Formula  Symmetry  Theory  d(log moment)/d(log volume)  Hydrostatic bulk modulus [GPa]
Co₂Fe₇  P-3m1  r2SCAN  0.50  192